Formula  Space group  System  Theory  Remark  Result
zinc oxide  -  substitutional Cr on the Zn site (Cr(Zn)), q = +2, S = 2/2, n_def = 1×10²⁰ cm⁻³, without phonon–carrier scattering, orientational average  PBEsol (partly with r2SCAN force constants) + T-matrix and Boltzmann transport  the same calculation in r2SCAN missed its lab check on dopants that give free carriers; the defect's scattering is probably a little low; leaves out scattering by the defect's spin or reorientation  lattice thermal conductivity at 300 K with a boundary scattering length of 20 nm 8.62 W/m·K; lattice thermal conductivity at 300 K with a boundary scattering length of 100 nm 15.9 W/m·K; lattice thermal conductivity at 300 K with a boundary scattering length of 1000 nm 25.9 W/m·K
uncovered (0001) face of ruthenium  -  C atom (bonded to H, 2 C and Mo; C-C 1.47 to 1.48 Å, C-Mo 2.23 Å) of intact adsorbed Mo(C6H6)2, adsorbed at a surface density of 0.99 × 10¹⁴ per cm²  r2SCAN on r2SCAN+rVV10 geometries  partly dissociated, with a bond stretched by over 18%; at best metastable, as a reacted form is lower  C Bader charge (ground state) -0.19 e; final-state Bader charge of C, including the core-hole charge -1.14 e; increase in the adsorbate's Bader electron population with the core hole (an overestimate of the charge transfer) 0.92
beta-Si3N4  P63/m  Ge on Si's site next to P on Si's site, net spin 0 μB at charge +1 and 1 μB at charge 0  HSE  one charge is never the lowest (negative U)  E(+1/0) - E_VBM 4.59 eV; E_CBM - E(+1/0) 1.18 eV
perovskite phase of KNbO3  -  (111) orientation, film under +2% biaxial strain, in Cm, with pseudocubic a ≤ b ≤ c, single domain, 0 K, constant-strain (clamped)  GGA-PBEsol  the same calculation in r2SCAN+rVV10 missed its lab check; the cell is polar, so this may be a frozen ferroelectric's response; r2SCAN+rVV10 missed a lab check of how strain shifts anatase's soft mode  out-of-plane polarization change ΔP_⊥ under a field of 1 MV/cm applied in the softer sense 2.71 μC/cm²; volumetric energy storage density (ESD) at 1 MV/cm across the film thickness in the softer bias polarity 1.35 J/cm³